Calculated properties

Al on Hf's site next to Ba on Hf's site in monoclinic HfO2 (space group P21/c) (charge -3, atom: Ba with 8 O at 2.39 to 3.20 Å, part of the defect) was studied in PBEsol ΔSCF on r2SCAN geometries (remark: such values missed their lab check, which had only other elements), where its Ba 3d core-level binding energy shift relative to substitutional Ba on the Hf site in charge state -2 equals 0.12 eV.